Simulation summary

- Ba9SrCa2 (No. 123), neutral interstitial O, calculated in a cell of 24 atoms: vdW-DF3-opt1 electronic DOS in a window of about ±0.4 eV centered on the Fermi energy 1.427 states/eV per atom
- HfPdIn (No. 157), Pb incorporated on the In sublattice, 1 of 9 replaced: rev-vdW-DF2 electronic DOS in a window of about ±0.4 eV centered on the Fermi energy 0.488 states/eV per atom
- L12-ordered AgCu3: WC electronic DOS in a window of about ±0.4 eV centered on the Fermi energy 0.309 states/eV per atom
- ScCu4Al (No. 216): MS-PBEl electronic DOS in a window of about ±0.4 eV centered on the Fermi energy 0.256 states/eV per atom